DFT results

Task: estimate the DFT-PBEsol result for Ru₇Ti (Fmm2).
Answer: density of states within about 0.2 eV of the Fermi energy 0.907 states/eV per atom, Voigt–Reuss–Hill shear modulus 169.6 GPa, VRH Young's modulus 430.7 GPa, Poisson's ratio (Voigt–Reuss–Hill average) 0.270, longitudinal wave velocity of the polycrystalline aggregate 6.809 km/s and polycrystalline transverse sound velocity 3.823 km/s